{"compound": "wurtzite AlN", "space_group": "P6₃mc", "system": "gallium–lithium defect pair (Ga_Al–Li_Al), charge state +1, total spin 3/2, point group approx. Cs", "method": "DD-PBE0 on HSE06 geometries", "integrated spin density summed over all Al sites [electrons]": 0.00, "integrated spin density summed over all Ga sites [electrons]": 0.00, "integrated spin density summed over all Li sites [electrons]": 0.12, "integrated spin density summed over all N sites [electrons]": 2.88}